(100) Ta6WC7 surface in C2/m, 9.8 Å film by DFT-LDA -> work function Φ 4.15 eV
(001) HfSnO4 surface in P2/c, 10.5 Å film by HISS -> electron affinity 3.48 eV
ordered W0.5Mo0.5S0.5Se1.5 in P2/m, Bi on the Se site (site 3 of 3), 1 in 12 by r2SCAN+D3(BJ) (remark: doubtful: the moment doesn't fit the electron count, so bands are partly filled on this k-mesh) -> theoretical widest DOS gap near the Fermi level EF 0.730 eV, theoretical ε(lowest unoccupied) − ε(highest occupied) 0.000 eV
Fe3GaSi2 in P6/mmm, neutral C interstitial, 36-atom cell by DFT (PBEsol) -> electronic density of states near the Fermi level (within about 0.4 eV) 0.656 states/eV per atom, near-EF spin polarization -51.59 %, highest spin moment of any atom 1.508 Bohr magnetons
GdFe2B2 in I4/mmm, (101) surface, 13.4 Å film by HSEsol (remark: doubtful: it includes the strain energy of another functional's geometry) -> surface energy γ 1.62 J/m²
CaAgNi4 in I-4m2 by r2SCAN meta-GGA -> lattice parameter along the a axis 4.888 Å, cell parameter along the c axis 6.915 Å, calculated density 7.692 g cm⁻³, ⟨dNN⟩ 2.579 Å, average distance from Ni to its 6 nearest neighbors 2.444 Å
Rb4Mg4BiAs3 in I4mm by SCAN+rVV10 (remark: doubtful) -> mh* (harmonic average over directions) 0.569 m0
Li2ScMnSe4 in P2/m by PBEsol+DMFT -> largest long-lived d-shell local moment in the paramagnetic state 4.020 Bohr magnetons, largest instantaneous d-shell magnetic moment 4.132 Bohr magnetons